Calculated properties

At the PBEsol level, Cd3InGaO6 (cadmium indium gallium oxide) (R3m) shows an energy of formation of -1.34 eV/atom.